Computed values

Task: estimate the DLPNO-CCSD(T)/CBS//B3LYP-D4 plus ωB97M-V/SMD solvation result for hydrolysis of the Si-O bond in SiF₃-OB(OH)₂ (a borosilicate glass cluster model) by water in aqueous solution (associative route in pure H₂O, 3 explicit waters in addition to the reactants) (remark: this method missed its lab check; the change with temperature is unreliable).
Answer: log10 of the Eyring rate constant per bond (s⁻¹) in pure water at 80 °C 6.6 and log10 of the Eyring rate constant per bond (s⁻¹) in pure water at 160 °C 6.4

Task: estimate the r2SCAN+rVV10 result for a full inhibitor layer of (tert-butyl)(dimethylamino)dimethylsilane (bound by SiMe2(tBu)(NMe2) + H* → SiC6H15* + C2H7N) on amorphous HfO₂ surface with an OH density of 6.7 nm⁻² (1.19 nm² supercell, coverage of 1.7 molecules/nm²) (remark: one patch of a glass that a learned potential made; this layer may not form).
Answer: average length of the Si–O bonds anchoring the molecules to the surface 1.65 Å, mean fragment charge (Bader) for the largest adsorbed piece of a molecule 0.83 e and change in the cell's dipole moment from the uninhibited surface (positive if its positive end points outward) 0.00 e Å

Task: estimate the PBEsol + Boltzmann transport with a constant mean free path result for CrB-type scandium monosilicide (r2SCAN cell and atomic positions, with b > a > c) (remark: the same calculation in r2SCAN missed its lab check; so anisotropic that a polycrystal's value can lie far from the mean).
Answer: ordinary low-field Hall coefficient R_H for B ∥ a at 295 K (negative for electrons) 0.198 ×10⁻¹⁰ m³/C, ordinary low-field Hall coefficient R_H for B ∥ b at 295 K (negative for electrons) 0.084 ×10⁻¹⁰ m³/C, normal Hall coefficient at 295 K in a weak magnetic field parallel to c (negative for n-type conduction) 3.47 ×10⁻¹⁰ m³/C and orientationally averaged weak-field ordinary Hall coefficient at 295 K 1.25 ×10⁻¹⁰ m³/C

Q: What does r2SCAN give for Nb interstitial in a-Ru₅₀Ta₅₀ (relaxation started from the biggest holes in the network, averaged over sites) (remark: not checked against measurements; a learned potential made the glass; other atoms move most in some hops)?
A: The solution energy at the transition state of the lowest-barrier hop (bulk Nb reference) is 2.19 eV.

Q: What does PBEsol on r2SCAN+rVV10 geometries give for the perovskite polymorph of SrTiO₃ ((111) film at +1% biaxial strain, space group Cc, pseudocubic axes a ≤ b ≤ c) (remark: this method missed its lab check)?
A: The a-axis high-frequency permittivity ε_∞ is 6.08, the high-frequency relative permittivity ε_∞ in the b direction is 6.16 and the high-frequency dielectric constant along c is 6.13.

Task: estimate the HSE06-D3(BJ)//r2SCAN+rVV10 result for the reaction O-H* + MoOF4 → O-MoOF3* + HF on hydroxylated m-ZrO₂(-111), bridging OH coverage 4.5 nm⁻² (surface cell area 1.33 nm²) (remark: not checked against measurements).
Answer: ΔE, separated reactants → adsorbed products -3.34 eV

Q: What does r2SCAN+rVV10 give for CF₂ on the (101) surface of α-cristobalite SiO₂ carrying 4.9 F atoms per nm² (molecular adsorption, coverage 0.61 nm⁻²) (remark: at best metastable, as a reacted form is lower in r2SCAN+rVV10)?
A: The shortest nonbonded distance from C of the adsorbed species to F of the substrate surface is 2.96 Å and the largest C-F bond length change upon adsorption is -0.005 Å.

Task: estimate the r2SCAN ΔSCF on r2SCAN+rVV10 geometries result for an N atom (in C2H11AlHfN3; bonded to 2 H, Al and Hf) of the adsorbed product of the step Hf-N-H* + AlMe3 → Hf-N-AlMe2* + CH4 (earlier: HfCl4 binds at N-H and loses Cl as HCl, then NH3 replaces the grafted group's Cl with NH2, releasing HCl (three times)) on β-Si₃N₄(0001) slab terminated by 6.0 NH₂ and 6.0 NH per square nanometer of surface (coverage = 0.67/nm2) (remark: its lab check passed, but had no case like this; the product may have lower forms).
Answer: N 1s core-electron binding energy (CEBE) from the adsorbate-free substrate's vacuum level on a scale anchored to one measured line 401.86 eV, N 1s chemical shift referenced to the substrate's own N 1s line 1.44 eV, N 1s CLS in the initial-state approximation, relative to the substrate peak 0.49 eV and final-state contribution to the N 1s core-level shift relative to the substrate peak 0.95 eV

Task: estimate the r2SCAN+rVV10 result for an unsupported 6-cation-layer (001) slab cleaved from ferroelectric o-Hf₀.₅Zr₀.₅O₂ (Pca21) (polar axis c, Hf and Zr in alternate planes, with 1 × (O replaced by NH) on each face per 26 Å² cell, faces named by its polarization as cut) (remark: not checked against measurements; the film left that phase as it relaxed, and what it became depends on the search).
Answer: avg. O bond length (O CN = 4, negative polar face) 2.23 Å and mean Bader charge on O atoms coordinated to 4 cations on the negatively poled surface -1.37 e

Task: estimate the HSE06+rVV10 on r2SCAN+rVV10 geometries result for Na/1H-WS₂ monolayer with one upper-face S monovacancy (one Na atom, no substrate) (remark: not checked against measurements).
Answer: permeation barrier through the sheet from the upper side, relative to the adsorption site where the atom lands 8.63 eV and out-of-plane diffusion barrier across the sheet from the bottom side, from the landing site 8.23 eV

Task: estimate the r2SCAN-D4//PBE0-D3(BJ) result for gaseous CoCp(CO)(NMe3) (remark: a ground state's spin is unsure).
Answer: singlet energy relative to the triplet -10.8 kJ/mol

Q: What does optB88-vdW//rev-vdW-DF2 give for a cubic rhodium aluminide(210) slab (Pm-3m, No. 221) (outer planes as cut: Al/Rh/Al/Rh at depths of 0.0/0.7/1.3/2.0 Å) (remark: not checked against measurements)?
A: The work function is 4.31 eV.

Q: What does binary-encounter-Bethe (BEB) theory on Hartree-Fock orbitals with an ωB97M-V threshold give for gaseous Ga(NMe2) (name: (dimethylamido)gallium) (remark: not checked against measurements)?
A: The total ionization cross section at an incident electron energy of 8 eV is 0.0173 Å², the total ionization cross section at an incident electron energy of 10 eV is 0.689 Å², the total ionization cross section at an incident electron energy of 12 eV is 1.47 Å², the total ionization cross section at an incident electron energy of 15 eV is 2.63 Å², the total ionization cross section at an incident electron energy of 20 eV is 4.97 Å² and the total ionization cross section at an incident electron energy of 30 eV is 8.25 Å².

Q: What does PBE0-D3(BJ)//ωB97X-D3(BJ) give for the gas-phase ion-pair formation e⁻ + HNsBu2 → NsBu2⁺ (rearranged) + H⁻ + e⁻ (parent molecule: di-sec-butylamine) (remark: not checked against measurements)?
A: The minimum energy thermochemically required for the reaction at 0 K is 7.70 eV.

Q: What does optB88-vdW//rev-vdW-DF2 give for Pd2N (Pnnm) (remark: not checked against measurements; counts from a falsely ferromagnetic state of an element; has imaginary modes)?
A: The formation energy from the elements is 0.58 eV per atom.

Task: estimate the r2SCAN+rVV10 result for a shorted PbTiO₃ FeCAP (P4mm phase, (001) orientation) with SrO-terminated SrVO₃(001) on both sides (17 cation planes thick, ending in TiO2, cubic perovskite SrVO3 strained to fit the film, abrupt single-domain model, at the interface that the polarization points toward) (remark: not checked against measurements).
Answer: 2D density of Ti(film)···Sr(electrode) close contacts 26.6 per nm², minimum Ti(film)–Sr(electrode) interatomic distance d_min 3.38 Å, average Ti–Sr contact length (Ti in the film, Sr in the electrode) 3.38 Å, 2D density of Pb(film)···Sr(electrode) close contacts 6.6 per nm², minimum Pb(film)–Sr(electrode) interatomic distance d_min 3.90 Å and average Pb–Sr contact length (Pb in the film, Sr in the electrode) 3.90 Å

Task: estimate the PBE0-D3(BJ)/SMD//B3LYP-D4 result for the aqueous cleavage of the Ge-Si bond of Ge(OSiH3)2(SiH3)-SiH3 (a cluster model of SiGe under its native oxide) by HF2⁻ (3 further explicit waters, etchant at 1 mol/L, an alternative to the lowest path found, associative path) (remark: this method missed its lab check; rough, as a constrained structure stands in for a saddle; ωB97M-V's barriers for Ge and SiGe are far above those from measured etch rates).
Answer: maximum Gibbs energy rise from the reactants or any minimum to a later transition state at 25 °C 157.3 kJ/mol

Q: What does PBE0-D3(BJ)//ωB97X-D3(BJ) give for the gas-phase dissociative ionization e⁻ + AlH2(NEtMe2) → AlH(NEtMe2) + H⁺ + 2 e⁻ (remark: not checked against measurements)?
A: The minimum energy thermochemically required for the reaction at 0 K is 16.16 eV.

Q: What does r2SCAN give for an O atom (bonded to 3 In and 1 Zn; 2.65 Å from the defect) at an O vacancy holding one H (charge +1; as H on metal; the missing O was bonded to 2 In and 2 Zn; nearest metals In at 2.2 Å, Zn at 2.3 Å, Zn at 3.2 Å, In at 3.3 Å and Ga at 3.5 Å) in low-density amorphous InGaZnO₄ (5.24 g/cm³) (remark: not checked against measurements; a learned potential made the glass; includes a lasting rearrangement of the glass; without the cell's charged background, about 0.2 eV higher per unit of positive charge; with the core hole its sign may differ)?
A: The O 1s binding energy shift in the initial-state approximation, relative to the O mean in the pristine film is -0.10 eV and the O 1s binding energy shift in the initial-state approximation, relative to the same atom without the defect is -0.10 eV.

Q: What does r2SCAN+rVV10 give for a C atom (bonded to H, C and N; one of 2 alike) of intact adsorbed 1,3-dimethylimidazol-2-ylidene on amorphous Al2O3 with 7.2 OH per nm² (coverage 0.90 per nm²) (remark: one small patch, and a learned potential made the glass; the surface is metastable, as it has a lower form)?
A: The C–H bond length is 1.08 Å, the bond distance R(C–C) is 1.35 Å, the C–N bond length is 1.37 Å and the Δz above the uppermost heavy atom of the adsorbate-free surface is 2.5 Å.

Task: estimate the RPBE on rescaled r2SCAN geometries result for a substrate-free layer, 1.95 nm thick, parallel to the (001) plane of tetragonal molybdenum disilicide (I4/mmm, No. 139) (slab of 15 atomic planes cleaved to leave Si 1.29 Å above the underlying Mo plane on each face, conduction along [110] at 300 K) (remark: not checked against measurements).
Answer: ballistic conductance per unit width 5.23 G₀/nm, ballistic electrical conductance divided by cross-section area 0.205 ×10¹⁵ S/m², area-normalized ballistic conductance relative to bulk 1.77 and bulk-normalized conductivity (CRTA, same τ as bulk) 1.58

Task: estimate the TASK result for H_i near the interfaces of the HfO₂/SiO₂/Si(001) stack (upper (001) Si/SiO₂ face, interface 1, 0.7 Å into Si, bonded to 2 Si (charge +1) or 1 Si (charge -1)) (remark: one site in one model; the same calculation in HSE06 missed its lab check).
Answer: effective Hubbard correlation energy U of the defect at charge 0 0.08 eV

Task: estimate the HSE06+D3(BJ)//r2SCAN+rVV10 result for a cluster of 4 Re atoms on a WSe₂ monolayer (lowest-energy structure found, unreacted with the surface) (remark: the same calculation in r2SCAN+rVV10 missed its lab check; rests on an intact structure that is metastable against reacting with the surface).
Answer: per-atom dissociation energy of the supported cluster into isolated adatoms 2.59 eV and fragmentation energy into adsorbed clusters of 2 and 2 atoms 3.64 eV

Task: estimate the r2SCAN+rVV10 result for the reaction Ru(tmm)(CO)3 → Ru(tmm)(CO)3* (between the inhibitors; Ru(tmm)(CO)3 = tricarbonyl(trimethylenemethane)ruthenium) at a full inhibitor layer of 1,2,4-triazole (bound by triazole → C2H3N3*; 3.8 per nm²), less one molecule per cell, on bare Ru(0001) (1.57 nm² cell) (remark: not checked against measurements; the inhibitors move aside, over an unknown barrier).
Answer: ΔE, separated reactants → adsorbed products -2.92 eV

Task: estimate the scalar-relativistic MP2 result for the rubidium–yttrium neutral-atom pair in isolation (lowest electronic state found, relative to the separated-atom limit) (remark: not checked against measurements).
Answer: interatomic potential at 0.3 Å 9122.8 eV, interatomic potential at 0.5 Å 2264.2 eV, interatomic potential at 0.6 Å 1218.8 eV, interatomic potential at 0.7 Å 720.3 eV, interatomic potential at 0.8 Å 458.1 eV and interatomic potential at 0.9 Å 303.5 eV

Task: estimate the rev-vdW-DF2 result for the reaction CCH2CHCCCH2CHC* + O* → CCHCH2CCCHCHC* + OH* on Ir(111) (remark: not checked against measurements).
Answer: surface reaction energy ΔE, each adsorbate in its own cell 0.07 eV

Task: estimate the PBEsol result for wurtzite Al0.67Sc0.33N with Ca on 2.08% of the cation sites and Si on 2.08% of the cation sites (stress-free, one quasi-random Al30Sc16SiCaN48 cell, single domain) (remark: not checked against measurements).
Answer: second-order elastic constant C11 288 GPa, second-order elastic constant C12 144 GPa, second-order elastic constant C13 131 GPa, second-order elastic constant C33 185 GPa and second-order elastic constant C44 94 GPa

Q: What does ωB97X-D3(BJ) give for gaseous WClF5?
A: The molecular dipole moment is 0.76 D.

Q: What does PBEsol give for t-HfO₂:Be (P42/nmc) with 6.25% Be on the cation sublattice and 3.12% charge-compensating V_O on the O sublattice (σ = 0, single SQS configuration, Hf₃₀Be₂O₆₂) (remark: not checked against measurements; the tetragonal cell is distorted, and is tetragonal only on average)?
A: The minimum pseudocubic lattice parameter is 5.053 Å, the length of the middle pseudocubic axis is 5.056 Å and the length of the longest pseudocubic cell edge is 5.135 Å.

Q: What does HSE06 ΔSCF on r2SCAN geometries give for a Ga atom (neighbours O at 1.81, 1.83, 1.85 and 1.88 Å; nearest metal In at 3.20 Å; 3.94 Å from the defect) at an O vacancy (charge +2; the missing O was bonded to 3 In and 1 Ga; nearest metals Ga at 2.1 Å, In at 2.4 Å, In at 2.6 Å, Ga at 3.2 Å and In at 3.3 Å) in amorphous In-Ga-O with In:Ga = 2:1 (remark: not checked against measurements; a learned potential made the glass; without the cell's charged background, about 0.2 eV higher per unit of positive charge)?
A: The Ga 2p core-level shift (CLS) from the mean Ga binding energy in the pristine film is -0.16 eV.

Task: estimate the HSE06 on r2SCAN+rVV10 geometries result for a 180° wall with an (010) wall plane in the polar o-phase (Pca2_1) of Zr₀.₇₅₀Ce₀.₂₅₀O₂ (wall type with switched tetragonal distortion and zero relative shift of the polar layers, equivalent locally to Pbca, one random distribution of the cations, 168 sites in the model) (remark: not checked against measurements).
Answer: domain wall energy 29 mJ/m² and mean barrier for the wall to move one step, held flat (with oxygen crossing the cation plane) 339 mJ/m²

Task: estimate the PBE0-D3(BJ)//ωB97X-D3(BJ) result for the NH₂⁺ + Sb(NH₂) + 2e⁻ fragmentation channel of gas-phase Sb(NH₂)₂ under electron impact (remark: not checked against measurements; a ground state's spin is unsure).
Answer: minimum energy thermochemically required for the reaction at 0 K 13.65 eV